Simulation summary

## orthorhombic HgZn2O3 (Fdd2)
DFT (r2SCAN) results
Fermi-level density of states: 0.005 per eV per atom

## orthorhombic Mg5Pd6Sn (Cmmm)
DFT (r2SCAN) results
Fermi-level density of states: 0.36 per eV per atom

## hexagonal Zr5FePb3 (P63/mcm)
DFT (r2SCAN) results
Fermi-level density of states: 0.62 per eV per atom

## monoclinic Ba8Ag2P (C2/m)
DFT (r2SCAN) results
Fermi-level density of states: 0.70 per eV per atom

## BaPd2Zn (R-3m)
DFT (r2SCAN) results
Fermi-level density of states: 0.37 per eV per atom

## chi-phase Zr5Re24
DFT (r2SCAN) results
Fermi-level density of states: 0.79 per eV per atom

## RhPd4Pt4 (I4/mmm)
DFT (r2SCAN) results
Fermi-level density of states: 1.19 per eV per atom

## Mn4CuAlC2 (P-6m2)
DFT (r2SCAN) results
Fermi-level density of states: 0.24 per eV per atom

## monoclinic Ba4AuBi2As2 (C2/m)
r2SCAN+rVV10 results
Fermi-level density of states: 0.090 per eV per atom

## tetragonal NiPt2Zn3 (P4/mmm)
DFT (r2SCAN) results
Fermi-level density of states: 0.24 per eV per atom

## LaY2AlO (P4/mmm)
DFT (r2SCAN) results
Fermi-level density of states: 0.60 per eV per atom

## tetragonal TaNi6Zn (P4/mmm)
DFT (r2SCAN) results
Fermi-level density of states: 0.52 per eV per atom

## tetragonal ScRh2Si (I4/mmm)
DFT (r2SCAN) results
Fermi-level density of states: 0.27 per eV per atom

## tetragonal AgCuHgSnSe4 (I-4)
r2SCAN+rVV10 results
Fermi-level density of states: 0.006 per eV per atom

## C40 VGe2 (P6422)
DFT (r2SCAN) results
Fermi-level density of states: 0.38 per eV per atom

## PtTe (P42/mmc)
r2SCAN+rVV10 results
Fermi-level density of states: 0.091 per eV per atom